Formula, Space group, Method, Result
TaNb6Zn, "Amm2, #38", r2SCAN meta-GGA, N(EF) with SOC 1.06 per eV per atom; binding energy per atom relative to free atoms (SOC included) 5.89 eV atom⁻¹
CaAu2GeS4, "I222, #23", r2SCAN+rVV10, effective mass of electrons 0.31 m0
Tb2Cu(SO4)2(OH)4, "P21/c, #14", r2SCAN+U, magnitude of CQ(S) 4.30 MHz; highest zero-field quadrupole resonance frequency of the S nuclei 2.33 MHz
Ag2HgGeTe2Se2, "Fmm2, #42", r2SCAN+rVV10, silver 4d density of states at the Fermi energy per eV per silver atom 0.008; mercury 5d density of states at the Fermi energy per eV per mercury atom 0.001; germanium 4s density of states at the Fermi energy per eV per germanium atom 0.001; germanium 4p density of states at the Fermi energy per eV per germanium atom 0.001; tellurium 5s density of states at the Fermi energy per eV per tellurium atom 0.00; tellurium 5p density of states at the Fermi energy per eV per tellurium atom 0.037